crystal & space group & method & bulk modulus B$_0$ [GPa] \\
\hline
BaSrMgAs2 & Cmc21 & r2SCAN+rVV10 & 41 \\
La$_2$AuGe$_3$ & C2/m & r²SCAN & 81 \\
IrCu$_2$Zn$_6$ & P$\bar{3}$m1 & r²SCAN & 129 \\
Ba$_5$Ga$_5$As & P$\bar{6}$m2 & r²SCAN & 34 \\